First-principles data

Compound & Space group & System & Method & Remark & Result \\
\hline
GaY$_{3}$O$_{6}$ & Cmc2$_{1}$, orthorhombic & +2% biaxial strain in the (001) plane, other dimensions held & PBEsol & - & ΔE vs. the undeformed cell 9.716 meV/atom; average in-plane stress (tensile positive) 5.976 GPa \\
Ga$_{4}$V$_{5}$ & I4/mmm, tetragonal & +0.75% biaxial strain in the (001) plane & MACE-MPA-0 (machine-learned potential) & - & ΔE vs. the undeformed cell 0.539 meV/atom; average in-plane stress (tensile positive) 0.811 GPa \\
SnMg$_{4}$Se$_{5}$ & R$\bar{3}$m, rhombohedral & +2.25% shear strain between [0001] and [11-20] & SevenNet-l3i5 (machine-learned potential) & - & ΔE vs. the undeformed cell 1.118 meV/atom; shear stress component 0.714 GPa \\
IrLa$_{4}$O$_{7}$ & C2/m, monoclinic & -4.5% uniaxial strain along [010] & SevenNet-0 (machine-learned potential) & - & ΔE vs. the undeformed cell 15.36 meV/atom; tension-positive uniaxial stress -7.192 GPa \\
SiGe & P$\bar{6}$m2, hexagonal & +1.5% biaxial strain in the (10-10) plane, other dimensions held & PBEsol & - & ΔE vs. the undeformed cell 5.929 meV/atom; average in-plane stress (tensile positive) 2.876 GPa \\
α-Ga$_{4}$GeO$_{8}$ & - & -1.5% uniaxial strain along [010] & PBEsol & - & ΔE vs. the undeformed cell 2.367 meV/atom; tension-positive uniaxial stress -4.469 GPa \\
Y3ScO6 & R3 & +1.6% uniaxial strain along [0001] & PET-OMAD-S (machine-learned potential) & - & ΔE vs. the undeformed cell 1.575 meV/atom; tension-positive uniaxial stress 2.470 GPa \\
PtAlIn & P4/nmm & +2.25% uniaxial strain along [100] & PBEsol & doubtful & ΔE vs. the undeformed cell 3.245 meV/atom \\